crystal & symmetry & system & method & remark & result & experimental value \\
\hline
SrTaH7 & P21/m & at 12 GPa & LMBJ & doubtful & electron effective mass 2.04 mₑ & - \\
Pd$_2$La$_3$CaSi$_2$ & P1 & - & r²SCAN & - & formation energy per atom -0.77 eV atom⁻¹ & - \\
Ga$_5$FeOs$_4$ & P4/mmm & under biaxial strain of -1.6% in the (110) plane & PET-OMat-S (machine-learned potential) & - & E$_{strain}$ 8.025 meV per atom; mean in-plane stress (negative in compression) -6.057 GPa & - \\
SnAuCu & R-3m & - & r²SCAN & - & electronic density of states near the Fermi level (within about 0.2 eV) 0.340 states/eV per atom & - \\
Hf4TiAl3 & Fmmm & +4.5% biaxial strain in the (001) plane & r²SCAN & - & largest Ti–ligand distance in the first coordination shell 3.217 Å; lattice strain perpendicular to the (001) planes -4.056 % & - \\
Ba4AsTe2Br & I4/mmm & on the lattice of Ba4SbTe2Br & HSE & - & average nearest-neighbor distance ⟨d$_{NN}$⟩ 3.382 Å; average As-site bond length (6 nearest neighbors) 3.391 Å & - \\
TaSrNO$_2$ & Pmc2$_1$ & - & HSE & - & calculated band gap 2.28 eV & TaSrNO2 (perovskite, I4/mcm): optical gap = 2.1 eV (powder, from absorption onset wavelength, diffuse reflectance) \\
Hg$_4$AgBa$_2$Sb$_3$ & P-4m2 & - & PET-OMat-S (machine-learned potential) & doubtful: it relaxed to a cell whose proportions differ from the given one's by over 8%; without LO-TO splitting & highest optical phonon frequency at Γ 130 cm⁻¹ & - \\